Calculated properties

When ZnHg$_2$Sb$_2$ (space group P3m1, No. 156) (+0.5% biaxial strain in the (0001) plane) is calculated with PBEsol, the density of states N(E) averaged over approximately E$_F$ ± 0.2 eV is 0.391 states/eV per atom, the strain-induced change in total energy is 0.288 meV atom⁻¹ and the mean in-plane stress (negative in compression) is 0.403 GPa.
When Nb$_2$Mo$_2$CN (space group P3m1, No. 156) is calculated with PBEsol, the density of states N(E) averaged over approximately E$_F$ ± 0.2 eV is 0.508 states/eV per atom.
We ran HSE06 on InNb$_2$O$_6$ (space group C2/m, No. 12) and found that its density of states N(E) averaged over approximately E$_F$ ± 0.2 eV is 0.226 states/eV per atom.
When RhIrCo$_4$Si$_2$ (space group P$\bar{4}$m2, No. 115) is calculated with r²SCAN (remark: doubtful: it relaxed to a cell whose proportions differ from the given one's by over 8%), the density of states N(E) averaged over approximately E$_F$ ± 0.2 eV is 0.564 states/eV per atom, the spin polarisation in the vicinity of the Fermi level is -29.61 % and the largest local spin magnetic moment μ$_{spin}$ is 1.735 Bohr magnetons.
We ran HSEsol on PbNb$_5$ (space group Cmmm, No. 65) and found that its density of states N(E) averaged over approximately E$_F$ ± 0.2 eV is 0.632 states/eV per atom.
We ran PBEsol on C15 Ni$_2$Sc (-2% uniaxial strain along [001]) and found that its density of states N(E) averaged over approximately E$_F$ ± 0.2 eV is 0.711 states/eV per atom, its strain-induced change in total energy is 2.315 meV atom⁻¹ and its axial stress under uniaxial loading (tensile positive) is -2.799 GPa.
We ran HSE06 on SrPtAu4 (space group P-6m2) (on the lattice of SrPtCu4) and found that its density of states N(E) averaged over approximately E$_F$ ± 0.2 eV is 0.137 states/eV per atom.
When MgTaRh2 (space group Fm-3m) is calculated with HSE06, the density of states N(E) averaged over approximately E$_F$ ± 0.2 eV is 0.521 states/eV per atom and the Fermi-surface average of v$_F$ is 4.495 10⁵ m/s.